Computed values

Ti6In2N (P-3m1) by DFT-LDA => density of states within about 0.2 eV of the Fermi energy 1.265 states/eV per atom
tetragonal CuRuMg<sub>2</sub> (P4/mmm, no. 123), (110) biaxial strain, ε = +2% by r²SCAN => density of states within about 0.2 eV of the Fermi energy 0.445 states/eV per atom, mean Fermi velocity ⟨v<sub>F</sub>⟩ 4.633 10⁵ m/s, strain energy E<sub>s</sub> 6.729 meV atom⁻¹, ⟨σ<sub>∥</sub>⟩ (tension positive) 3.572 GPa
orthorhombic Co<sub>5</sub>Mo (Cmmm, no. 65), (100) biaxial strain, ε = -1.5% by GGA-PBEsol => density of states within about 0.2 eV of the Fermi energy 1.320 states/eV per atom, DOS spin polarization near E<sub>F</sub> -20.57 %, maximum site-projected spin moment 1.025 μ_B, strain energy E<sub>s</sub> 5.713 meV atom⁻¹, ⟨σ<sub>∥</sub>⟩ (tension positive) -5.655 GPa
Zr2SnB (R-3m) by r²SCAN => density of states within about 0.2 eV of the Fermi energy 0.279 states/eV per atom